Computed values

Hf2Si2O5N2 (amorphous), reaction Hf-N + H2 → Hf-H + H-N of one molecule with one Hf-N bond, at a representative 2.22 Å Hf–N bond, with the attacked Hf coordinated by 3 O and 4 N, and the leaving N by 4 Hf at 94°, 112° and 113° to that bond | transition-state theory on r²SCAN+rVV10 (remark: not checked against measurements; a learned potential made the glass; other bonds change too; the attacked bond doesn't fully break; no tunnelling or back reaction) | base-10 logarithm of the ZPE-inclusive rate prefactor in s⁻¹ at 25 °C 10.5 | base-10 logarithm of the ZPE-inclusive rate prefactor in s⁻¹ at 400 °C 10.9 | base-10 logarithm of the ZPE-inclusive rate prefactor in s⁻¹ at 900 °C 10.9
wurtzite AlN (P63mc), B substitutional on Al paired with a Zr substitutional on Al, charge +1, C1 symmetry, local vibrational mode: the highest of 3 found about its light atoms, in a phonon gap | RPBE at r²SCAN's lattice (remark: its lab check passed, but had no case like this; the structure may be metastable in r2SCAN; the defect has a further local mode, which wasn't calculated) | harm. freq. 624 cm^-1
rutile GeO2, Cu substitutional on Ge, charge +1, spin 2, about C2v symmetry, nucleus: Cu with 6 O at 1.90 to 1.98 Å, part of the defect and with the most spin | r²SCAN on HSE06 geometries (remark: transition-metal guests' couplings missed their lab check; not a gapped ground state in this method; much of the isotropic part may be the PAW potential's error; the orbital term is left out, and may be large) | A_iso(⁶³Cu) -136 MHz
reaction IrCp(CO)2* → IrCp(CO)* + CO* on Ir(111) precovered with 1.2 (Cp) per nm², A = 1.61 nm² | harmonic transition-state theory on rev-vdW-DF2 (remark: this method missed its lab check on clean surfaces' barriers; an adsorbate's ring lies on the surface, and has nearly left its metal; may be too fast, as any rise to the separated fragments isn't counted) | decadic logarithm of the forward rate coefficient in s⁻¹ at 200 °C 9.0 | decadic logarithm of the forward rate coefficient in s⁻¹ at 300 °C 9.7 | decadic logarithm of the forward rate coefficient in s⁻¹ at 400 °C 10.2